Calculated properties

We ran harmonic transition-state theory on rev-vdW-DF2 on the reaction Rh(C2H4)2(Cp)* → Rh(C2H4)2* + (Cp)* on Rh(111) precovered with 1.3 (Cp) per nm² (1.57 nm² of surface per periodic cell) (remark: this method missed its lab check on clean surfaces' barriers; the path may rise further; any barrier to entering the layer is left out; only an estimate, as no saddle converged; may be too fast, as any rise to the separated fragments isn't counted) and found that its common logarithm of the reaction probability per surface collision from the gas phase at 300 °C, layer blocking not included is 0.0.
When interstitial F at the Σ5 (310)[001] symmetric tilt grain boundary in θ-CuAl2 (1.1 solute atoms per nm²) is calculated with PBEsol (remark: not checked against measurements; may include another fault beside the boundary), the segregation energy relative to the equivalent site in bulk CuAl2 (negative if bound), most stable site is -0.03 eV.
When the (Ge(Ga) + V(N)) complex in gallium nitride (charge +1, spin 1/2, about C3v symmetry, nucleus: Ge with 3 N at 1.92 Å, part of the defect and with the most spin) is calculated with PBEsol on HSE06 geometries, the e²qQ/h of ⁷³Ge is 17.3 MHz and the ∫(ρ↑ − ρ↓) dV over the atom's Voronoi cell is 0.278 electrons.
When 2H-MoS2 (P63/mmc) with As on 1.56% of the S sites (5.8×10²⁰ cm⁻³) (bulk layered crystal, periodic array of neutral dopants, at the undoped r2SCAN+rVV10 lattice, no spin-orbit coupling) is calculated with LAK on r2SCAN+rVV10 geometries (remark: the same calculation in HSE06 missed its lab check), the theoretical ΔEg (undoped host, same hole density, jellium background) is 0.003 eV, the optical effective mass for the same hole doping modelled by a uniform neutralising background instead of dopants is 0.838 m_0 and the bare plasma frequency ωp of the pristine host at equal hole density in a uniform neutralising background is 0.974 eV.
When adsorbed CCHCHCO on Ir(100) is calculated with rev-vdW-DF2, the minimum adsorbate–surface C–Ir distance is 1.99 Å, the minimum adsorbate–surface O–Ir distance is 2.14 Å, the maximum C-C bond length within the adsorbate is 1.46 Å, the intra-adsorbate C–H bond length is 1.09 Å and the intra-adsorbate C–O bond length is 1.27 Å.
We ran PBEsol on HSE06 geometries on the (Cl(O) + V(O)) complex in baddeleyite (zirconium dioxide) (charge 0, spin 1/2, on the O site with 3 Zr at a mean 2.09 Å and the O site with 3 Zr at a mean 2.09 Å, about C1 symmetry, nucleus: Zr with 6 O at 2.03 to 2.32 Å, 4.01 Å from the atom with the most spin) and found that its ∫(ρ↑ − ρ↓) dV over the atom's Voronoi cell is -0.015 electrons.
When P on In's site next to Si on In's site in zinc-blende InP [F-43m] (charge +2, spin 1/2, about Cs symmetry, nucleus: In with 4 P at 2.55 to 2.62 Å, 6.15 Å from the atom with the most spin) is calculated with r2SCAN on HSE06 geometries (remark: the isotropic part lacks core polarization; in a test radical the isotropic part was over 25% off the all-electron value), the isotropic part of the ¹¹⁵In hyperfine interaction is 115 MHz and the axial component of the ¹¹⁵In hyperfine tensor, (A∥ − a_iso)/2 is 8.99 MHz.
When an In atom (neighbours O at 2.19, 2.21, 2.21, 2.22 and 2.23 Å; H at 1.78 Å; nearest metal In at 3.11 Å; 1.78 Å from the defect) at an O vacancy with one H 3.6 Å away (charge -1; as H on metal; the missing O was bonded to 3 In and 1 Ga; the metals nearest to the vacant site are Ga at 1.3 Å, In at 1.7 Å, In at 2.6 Å, In at 2.6 Å and In at 3.7 Å) in amorphous indium gallium oxide with an atomic In:Ga ratio of 3:1 is calculated with r2SCAN ΔSCF (remark: not checked against measurements; a learned potential made the glass; metals trap two of the electrons, and in HSE06 such forms are almost never as stable as charge +1; without the cell's charged background, about 0.2 eV higher per unit of positive charge), the XPS chemical shift ΔEb of the In 3d level relative to its mean in the defect-free film is -0.03 eV.
When the gas-phase conversion of Al(C2H5)2I to Al(C2H5)I2 via protonolysis by HI with release of C2H6 is calculated with ωB97X-D3(BJ), the reaction entropy ΔSr (298 K, 1 bar) is 6.8 J/(mol K) and the ΣZPE(products) − ΣZPE(reactants) is 15.1 kJ/mol.
When hydrogen interstitial (H_i) in amorphous In-W oxide with In:W = 14:1 (+1 charge state, OH with O bonded to In×3 (2.21/2.29/2.31 Å), d(H···O) = 1.62 Å to the next O) is calculated with r2SCAN (remark: a learned potential made the glass; this method's wavenumbers just missed their lab check), the harmonic O-H stretching frequency is 2825 1/cm, the oxygen–hydrogen bond length is 1.011 Å and the Bader charge of H is 0.62 e.
We ran RPBE + harmonic transition-state theory on rescaled r2SCAN geometries and vibrations on an excess oxygen atom in a-TaB2 (mean of per-cell values, not corrected for tunneling) (remark: not checked against measurements; a saddle's energy may be too low, if the glass itself settled; a most stable site has a host atom moved to another place, and a lower one may have been missed; one hop may have a higher saddle; an unconverged hop may be higher; for H in metallic glasses such barriers are mostly above the measured ones; a learned potential made the glass; may be off by several orders of magnitude) and found that its log10 of the diffusion coefficient in m²/s at 25 °C is -54.9, its log10 of the diffusion coefficient in m²/s at 100 °C is -45.2 and its log10 of the diffusion coefficient in m²/s at 400 °C is -28.1.
We ran harmonic transition-state theory on rev-vdW-DF2 on Mo((CH3)3CN)2(N(CH3)2)2* → Mo((CH3)3CN)2(CH3NCH2)(N(CH3)2)* + H* on Mo(321) with 9.0 NH/nm² preadsorbed (1.67 nm² of surface per periodic cell) (remark: this method missed its lab check on clean surfaces' barriers; the layer rearranges into a higher form than its reference, and a lower one may exist; the search may have missed a lower arrangement of the layer; any barrier to entering the layer is left out; may be too fast, as any rise to the separated fragments isn't counted) and found that its common logarithm of the reaction probability per surface collision from the gas phase at 300 °C, layer blocking not included is 0.0.
When the reaction O-H* + TiCl4 → O-TiCl3* + HCl (first ligand exchange) on OH/H-terminated Si0.5Ge0.5(100), OH on the dimer Si and H on the dimer Ge, alternating sides along the row (cell cross-section 1.22 nm² parallel to the surface) is calculated with HSE06-D3(BJ)//r2SCAN+rVV10 with a ωB97M-V cluster correction (remark: not checked against measurements; one random arrangement of the alloy), the adsorption energy before reaction (negative if bound) is -1.02 eV, the reaction energy from separated reactants to separated products is -0.67 eV, the E(adsorbed products) − E(separated reactants), before desorption is -0.89 eV and the energy required to desorb the gaseous product is 0.22 eV.
When the band of the C-C stretch of CH3 bonded to C (mixed with the N-C stretch of CH2 bonded to C and N; the 3rd highest in wavenumber of 3 such; one mode per cell) at the reacting site after the step Hf(NEtMe)4 → Hf(NEtMe)3* + NEtMe* on adsorbate-free β-Si3N4(0001) surface (cell covering 1.5 square nanometres) is calculated with PBEsol (remark: not checked against measurements; the product may have lower forms), the infrared intensity per cell for polarization perpendicular to the surface is 7.7 km/mol.
When the (Zn(Al) + Zn(Al)) complex in sapphire (aluminum oxide) (charge +1, spin 3/2, about C1 symmetry, nucleus: Zn with 6 O at 1.92 to 2.14 Å, part of the defect, 2.05 Å from the atom with the most spin) is calculated with HSE06 (remark: the ground state is unsure; the isotropic part lacks core polarization), the ⁶⁷Zn principal hyperfine coupling constant (smallest in magnitude) is -32.6 MHz, the zinc-67 hyperfine interaction along the principal axis of intermediate coupling strength is -38.8 MHz and the largest-magnitude principal value of the ⁶⁷Zn hyperfine tensor is -40.5 MHz.
We ran rev-vdW-DF2 on the band of the O-H stretch of OH bonded to Zn (one mode per cell) at the reacting site after the step O-H* + HfCl4 → O-HfCl3* + HCl on hydroxylated (0001)-oriented wurtzite ZnO surface with 5.6 × 10¹⁴ bridging OH/cm² (cell covering 1.1 square nanometres) (remark: the slab has an unscreened polarization field; the product may have lower forms) and found that its avg. bond length (stretching bonds) is 0.971 Å.
When the reactant complex of the gas-phase ligand exchange Ti(CH3)Cl3 + AlCl3 → TiCl4 + Al(CH3)Cl2 (singlet) is calculated with r2SCAN-D4//ωB97X-D3(BJ) (remark: not checked against measurements), the enthalpy relative to the separated reactants at 298 K is -68.6 kJ/mol.
We ran r2SCAN+rVV10 on Hf0.5Zr0.5O2 in the tetragonal P42/nmc structure with La replacing 6.25% of the cations and Cl replacing 3.12% of the anions (unstressed, disorder represented by a single Hf15Zr15La2O62Cl2 quasirandom cell) (remark: this method missed its lab check; the tetragonal cell is distorted, and is tetragonal only on average) and found that its energy relative to the polar orthorhombic Pca2_1 phase is 28.9 meV per formula unit.
We ran LAK on r2SCAN geometries on an O atom (bonded to 1 In and 2 Ga at 1.87 to 2.10 Å) in amorphous phase of In-Ga-Zn-O with 3:2:1 cation stoichiometry (undefected host, quenched structure no. 8) (remark: such values missed their lab check; a learned potential made the glass) and found that its ¹⁷O C_Q is 5.73 MHz.
We ran rev-vdW-DF2//r2SCAN+rVV10 on the reaction GaCl3(g) + H* → GaCl2* + HCl(g) (exchange with a surface group; the two bonds swap partners) at a surface Ge atom on hydrogen-covered germanium (110) surface (cell cross-section 1.36 nm² parallel to the surface) (remark: not checked against measurements) and found that its adsorption energy before reaction (negative if bound) is -0.65 eV, its reaction energy from separated reactants to separated products is -0.01 eV, its E(adsorbed products) − E(separated reactants), before desorption is -0.23 eV and its energy required to desorb the gaseous product is 0.23 eV.
We ran DD-RSH-CAM on the point defect Pd(Sc) in ordered Sc0.125Al0.875N [Cm, #8] (ordered alloy) and found that its minimum Pd–N interatomic distance in charge state -3 is 2.17 Å and its displacement of Pd from the lattice site in charge state -3 is 0.51 Å.
When a surface In atom (bonded to 5 O, and to S of the adsorbate; 0.8 Å below the adsorbate-free surface's top heavy atom; one of 2 alike) beside reacted H2S (split into SH (on In) and H (on O)) on clean In2O3(111) (bixbyite, space group Ia-3) (coverage 0.56 × 10¹⁴ cm⁻²) is calculated with r2SCAN ΔSCF on r2SCAN+rVV10 geometries (remark: its lab check passed, but had no case like this; its calibration, in a metal, may not carry over; other products may be lower), the BE(In 3d5/2) relative to E_vac of the surface prior to adsorption (single-line experimental calibration) is 449.48 eV.
When an O atom (bonded to 3 In and 1 Zn; 3.70 Å from the defect) at an O vacancy (charge +2; the missing O was bonded to 2 In and 1 Zn; nearest metals Zn at 2.1 Å, In at 2.5 Å, In at 2.5 Å, Zn at 2.6 Å and In at 3.4 Å) in amorphous In-Zn oxide (In:Zn = 5:1) is calculated with HSE06 on r2SCAN geometries (remark: such values missed their lab check; a learned potential made the glass), the ¹⁷O C_Q is 3.05 MHz.
We ran RPBE on r2SCAN+rVV10 geometries on a short-circuited TiN(111)/Hf0.5Zr0.5O2(001)/TiN(111) capacitor with a polar Pca2_1 film and N-terminated electrodes (8 cation planes thick, ordered alloy, rock-salt TiN strained to fit the film, abrupt single-domain model, polarization counted from cubic fluorite, with 1 O removed for each outermost cation at its top interface, at the bottom electrode) (remark: the same calculation in r2SCAN+rVV10 missed its lab check; an electrode reconstructed; includes any change in the interface's bonding) and found that its change in the interfacial barrier EC − EF on ferroelectric switching (P away from minus toward the electrode) is -2.81 eV.
When an O atom (bonded to 2 In and 1 Ga; 3.42 Å from the defect) at interstitial H (charge -1; as a hydroxyl; nearest metals In at 2.6 Å, In at 2.6 Å, In at 2.8 Å, In at 2.9 Å and In at 3.3 Å) in amorphous In-Ga oxide (In:Ga = 2:1) is calculated with LAK on r2SCAN geometries (remark: such values missed their lab check; a learned potential made the glass; metals trap two of the electrons, and in HSE06 such forms are almost never as stable as charge +1), the ¹⁷O C_Q is 5.44 MHz.
When the reaction Zr-O + NH3 → Zr-NH2 + H-O of one molecule with one Zr-O bond in ZrSiO4 with an amorphous structure (in the pre-reaction complex at one representative 1.99 Å Zr–O bond, attacked Zr coordinated by 6 O, leaving O by 3 Zr at 107° and 119° to that bond) is calculated with r2SCAN+rVV10 (remark: a learned potential made the glass; other bonds change too), the net charge on the attacked Zr by Bader partitioning is 2.66 e, the QTAIM charge of the leaving O atom is -1.31 e, the QTAIM charge of the molecule's N atom is -1.32 e and the transferred-H Bader charge is 0.44 e.
When Ca-substituted GaAs (F-43m, 3.12% Ca occupancy on the Ga site, 6.9×10²⁰ cm⁻³) (neutral dopants on a regular lattice, r2SCAN cell of the dopant-free crystal, SOC off) is calculated with LAK on r2SCAN geometries (remark: not checked against measurements), the EV − EF (undoped host with the same number of holes in jellium) is 0.221 eV.
When an added Co atom in a-ZrSiO4 (EF = Eg/2 above the VBM) is calculated with DD-PBE0 on r2SCAN geometries (remark: not checked against measurements; a learned potential made the glass), the equilibrium charge state is 2 e.
We ran r2SCAN+rVV10 with PBEsol's Born charges and ε∞ on a CaTiO3–CaHfO3 perovskite superlattice with (111) orientation (alternating slabs of 3 and 1 cation planes, no applied stress, P21/c, pseudocubic basis (a ≤ b ≤ c), constant-strain value for one domain at 0 K) (remark: this method missed its lab check; r2SCAN+rVV10 overestimates undoped CaTiO3's permittivity) and found that its minimum principal static relative permittivity is 89.1, its intermediate principal static relative permittivity is 113 and its largest eigenvalue of the static dielectric tensor is 133.
We ran r2SCAN+rVV10 on the reaction 1/2 O2(g) → O(surface) on initially bare Ag(100), after adsorbing 6.0 O per nm² (1.33 nm² cell) (remark: this method missed its lab check) and found that its mean reaction energy between zero coverage and this coverage is -0.85 eV and its mean energy change of the reaction on going from 3.0 nm⁻² to this coverage is -0.67 eV.
We ran r2SCAN+rVV10 on aniline adsorbed on a free monolayer of MoSe2 (molecular adsorption, coverage 0.66 nm⁻²) and found that its smallest interatomic distance between non-bonded adsorbate C and surface Se atoms is 3.47 Å.
We ran PBEsol on antipolar o-ZrO2 (Pbca) with 6.25% of cation sites occupied by Mg and 12.5% by Ta (unstressed, disorder represented by a single Zr26Ta4Mg2O64 quasirandom cell) (remark: not checked against measurements) and found that its shortest pseudocubic lattice parameter is 4.996 Å, its intermediate pseudo-cubic cell parameter is 5.050 Å and its length of the longest pseudocubic cell edge is 5.221 Å.